DFT results

r2SCAN+DMFT at 600 K with no U on the anions and a fixed double counting gives CoTi2Se4 (C2/m) a visible light transmittance of a 10 nm metal film (DMFT) of 43 %, a paramagnetic gap from the DMFT optics calculation of 0.0 eV, a DMFT optical conductivity integrated up to 0.5 eV, normalized to the band-structure value of 64 %, a DMFT-calculated linear absorption coefficient for 5000 nm light of 20.2 per μm, a reflectance at a wavelength of 5000 nm from dynamical mean-field theory of 80 % and an α_sol (flat surface, DMFT) of 61.1 %.
HSE06 gives perovskite calcium metaplumbate a computed E_gap of 1.71 eV.
r2SCAN predicts that a (221)-oriented surface of Rh5Zr3 (Cmcm) has an E_surf of 2.11 J/m².
r2SCAN, with independent particles predicts that AlPd6V (Fm-3m) (gap: HSE06, wavelength: 365, period: 100, width: 30, height: 150) has a thin-film refractive index (n) at λ = 365 nm of 1.88 and a film k at 365 nm of 3.18.
phonons at Γ and the response to a field (r2SCAN+rVV10) gives InGa3Te4 (P63mc) an εs (AMSET input) of 10.4 and an effective POP energy of 24 meV.
Meep, on r2SCAN predicts that AlPrGeH (P4/nmm) has a wire-grid polarizer extinction ratio at 193 nm of 10.3 dB and a pass-axis transmittance of the wire grid at 193 nm of 28 %.
r2SCAN gives a (110)-oriented surface of RuZr3 (I-42m) an electron work function of 3.59 eV.
r2SCAN+rVV10 predicts that Sn2Ni2TiSc (R3m) has a spectral width of the hyperbolic region of 0.00 eV, a C* of 1, a CIE 1976 lightness (L*) of 75, an a* (redness/greenness) of -1, a yellowness (b*) of 0.0 and a lowest of the three principal plasma energies of 2.15 eV.
Meep, on r2SCAN predicts that Bi3Ba2 (Immm) has a wire-grid polarizer extinction ratio at 193 nm of 9.2 dB and a pass-axis transmittance of the wire grid at 193 nm of 24 %.
r2SCAN, with HSE06's ε∞ gives manganese carbodiimide (R-3m) a highest optical phonon frequency for q → 0 including the nonanalytic term of 2230 cm^-1 and a birefringence Δn at zero frequency of 0.87.
HSE06, on the structure from r2SCAN predicts that AlInMnS4 (I-4) has an electronic part of the relative permittivity (εel) of 4.88.
r2SCAN+U gives CrAl2Li2SbO8 (Cm) a D_calc of 4.57 g cm⁻³ and a decomposition energy (negative if stable) of -2 meV per atom.